r2SCAN predicts that MnPt6In (space group P4/mmm) (remark: metallic, and in good metals electrons carry most of the heat) has a B/G of 3.13, a longitudinal sound velocity of 4.21 km/s, a transverse speed of sound of 1.99 km/s, a vm of 2.24 km/s, a θD of 267 K and a minimum phonon thermal conductivity of 0.73 W/m-K.

r2SCAN+rVV10 predicts that monoclinic NaEuCl4 (space group P2/c, no. 13) has an n-type DOS effective mass of 4.1 m_e, a CB effective density of states at 300 K of 2.1e+20 per cm³, an energy separation to the next conduction band of the same spin of 0.05 eV, an absolute energy difference between the majority- and minority-spin conduction band edges of 4.09 eV, a hole effective mass of 2.9 m_e and a valence-band density-of-states effective mass of 2.4 m_e.

r2SCAN predicts that rhombohedral Hf3Ru4Ga (space group R-3m, no. 166) has a single-crystal elastic constant C11 of 338 GPa, a single-crystal elastic constant C12 of 138 GPa, a single-crystal elastic constant C13 of 156 GPa, a single-crystal elastic constant C33 of 336 GPa, a single-crystal elastic constant C44 of 99.4 GPa and a single-crystal elastic constant C14 of 13.5 GPa.

r2SCAN predicts that cubic Er3Ni6Ga2 (space group Im-3m, no. 229) has a formation enthalpy of -0.6 eV/atom.

r2SCAN gives HfMo3 (space group Immm) a CIELAB lightness of 82, an a* of 1, a CIELAB b* of 3 and a C* (CIELAB color) of 3.

r2SCAN+U gives monoclinic Ca3TbTi4O12 (space group Pm, no. 6) a volume per atom of 11 Å3/atom.

r2SCAN gives tetragonal TaRh6Sn (space group P4/mmm, no. 123) a volume per atom of 15 Å3/atom.

r2SCAN gives the 193Ir Mössbauer parameters of monoclinic Sr2Ir (space group C2/m, no. 12) an isomeric shift of iridium referred to Ir metal of 1.84 mm/s.

r2SCAN predicts that orthorhombic HgCd3O4 (space group Pmn2_1, no. 31) has a bulk modulus K of 95 GPa.

r2SCAN predicts that orthorhombic Sc2Zn3Ga (space group Pmm2, no. 25) has a volume per atom of 17 Å3/atom.

r2SCAN gives cubic IrCu7 (space group Fm-3m, no. 225) (remark: metallic, and in good metals electrons carry most of the heat) a κe (Wiedemann–Franz, 300 K) of 98 W/m-K, a B/G of 3.03, a longitudinal sound velocity of 4.92 km/s, a transverse speed of sound of 2.35 km/s, a vm of 2.65 km/s, a θD of 345 K and a minimum phonon thermal conductivity of 1.0 W/m-K.

r2SCAN+rVV10 gives Cd2ZnAsI3 (space group Pm) a size of the As NMR quadrupolar coupling CQ of 20.4 MHz and a highest As NQR frequency of 10.7 MHz.